compound & system & theory & remark & C 1s ΔBE relative to C bound to H, 2 C and Hf in gaseous CpHf[N(CH3)2]3 [eV] & initial-state part of the C 1s shift (relative to C bonded to H, 2 C and Hf in gaseous HfCp(NMe2)3) [eV] & final-state (screening) part of the C 1s shift (relative to C bonded to H, 2 C and Hf in gaseous HfCp(NMe2)3) [eV] \\
\hline
α-cristobalite SiO2(101) surface with 4.9 single silanol groups per nm² & C atom (in C9H17HfN2O3; bonded to H, O and 2 C; one of 2 alike) of the adsorbed product of the step O-Hf(C5H5)(NMe2)2* + O3 → O-Hf(NMe2)2(C5H5O3)* (earlier: HfCp(NMe2)3 binds at O-H and loses NMe2 as HNMe2), adsorbate coverage of 0.61 per nm² & r²SCAN ΔSCF on r²SCAN+rVV10 geometries & not checked against measurements; the product may have lower forms & 1.66 & 1.91 & -0.25 \\